According to PBE+D3(BJ), orthorhombic NbW2MoSe8 (Pmm2, orthorhombic) (-0.75% biaxial strain in the (010) plane) has a cell length a of 3.292 Å, a lattice parameter b of 12.67 Å, a unit-cell parameter c of 5.704 Å, a ρ_calc of 8.290 g/cc, an average nearest-neighbor distance of 2.536 Å and a shortest Mo nearest-neighbour distance of 2.531 Å.